With the learned potential PET-MAD, at its own relaxed structure and not DFT's, we obtain for WOs3SiB (space group P-62m) a V0 (MLIP-relaxed structure) of 12.54 Å³/atom, an E_f (MLIP energies, MLIP-relaxed geometries) of -0.175 eV/atom and an energy relative to competing phases from a machine-learning potential at its own optimized geometries of 78 meV per atom.

With the learned potential PET-MAD, at its own relaxed structure and not DFT's, we obtain for Hf9TiIr3Si (space group P6_3/mmc) a V0 (MLIP-relaxed structure) of 19.22 Å³/atom, an E_f (MLIP energies, MLIP-relaxed geometries) of -0.629 eV/atom and an energy relative to competing phases from a machine-learning potential at its own optimized geometries of 72 meV per atom.

Calculations on Li2Co2P3O11 (space group P1) with the learned potential PET-OMATPES, at its own relaxed structure and not DFT's yield a V0 (MLIP-relaxed structure) of 11.68 Å³/atom, an E_f (MLIP energies, MLIP-relaxed geometries) of -2.128 eV/atom and an energy relative to competing phases from a machine-learning potential at its own optimized geometries of 41 meV per atom.

With the learned potential PET-MAD, at its own relaxed structure and not DFT's, we obtain for Th2OsN4 (space group I4/mmm) a V0 (MLIP-relaxed structure) of 14.26 Å³/atom, an E_f (MLIP energies, MLIP-relaxed geometries) of -1.233 eV/atom and an energy relative to competing phases from a machine-learning potential at its own optimized geometries of 12 meV per atom.